We ran r²SCAN on La on Zr's site next to P on Si's site in ZrSiO4 (I41/amd) (charge 0, C2v symmetry) and found that its mean P–O distance (defect P to 4 O neighbours) is 1.533 Å and its total spin magnetic moment is 0 Bohr magnetons.